Simulation summary

PBEsol gives C5Nb2Ti3 (space group C2/m) an average DOS within approximately ±0.2 eV of the Fermi level of 0.286 states/eV per atom, a Hill shear modulus of 210.7 GPa, a VRH Young's modulus of 508.4 GPa, a ν_VRH of 0.206, a polycrystalline P-wave velocity of 9.557 km/s and a transverse elastic wave velocity in the polycrystal of 5.813 km/s.